First-principles data

Within MACE-MPA-0 (machine-learned potential), the (0 1 0) facet of AgNi₃Zn₄ (Cmmm) (6.0-Å-thick slab) is found to have a γ_surf of 1.57 J m⁻².